Computed values

N8 Si5 Sr2 in Pmn2$_{1}$
functional: DFT-r2SCAN
density: 3.90 g/cm^3
formation energy with respect to competing phases: -48 meV/atom
cohesion energy: 5.74 eV per atom

Fe1 Ga4 Rh5 in R$\bar{3}$m
functional: DFT-r2SCAN
density: 10.47 g/cm^3
formation energy with respect to competing phases: -1 meV/atom
cohesion energy: 4.98 eV per atom
electronic density of states at the Fermi level N(E$_{F}$): 0.36 per eV per atom

Fe3 Ga2 Mn3 in P$\bar{4}$m2
functional: DFT-r2SCAN
density: 7.50 g/cm^3
formation energy with respect to competing phases: 47 meV/atom
cohesion energy: 3.77 eV per atom
electronic density of states at the Fermi level N(E$_{F}$): 0.48 per eV per atom

Ga2 O8 V3 in C2/c
functional: r2SCAN+U
density: 4.98 g/cm^3
formation energy with respect to competing phases: 27 meV/atom

thortveitite-type Sc$_{2}$Si$_{2}$O$_{7}$
functional: DFT-r2SCAN
density: 3.39 g/cm^3
formation energy with respect to competing phases: -31 meV/atom
cohesion energy: 6.83 eV per atom
measured: density = 3.3 g/cm³ (thortveitite)

Ge1 Hf3 N2 in P6$_{3}$/mmc
functional: DFT-r2SCAN
density: 12.66 g/cm^3
formation energy with respect to competing phases: 97 meV/atom
cohesion energy: 6.84 eV per atom
electronic density of states at the Fermi level N(E$_{F}$): 0.28 per eV per atom

Ca2 O8 V3 in C2/m
functional: DFT-r2SCAN
density: 3.85 g/cm^3
formation energy with respect to competing phases: 31 meV/atom
cohesion energy: 6.07 eV per atom

B1 C4 N4 Na1 in Fd$\bar{3}$m
functional: DFT-r2SCAN
density: 1.12 g/cm^3
formation energy with respect to competing phases: 437 meV/atom
cohesion energy: 5.68 eV per atom
measured: density = 1.15 g/cm³ (cubic, single crystal, calculated from X-ray cell)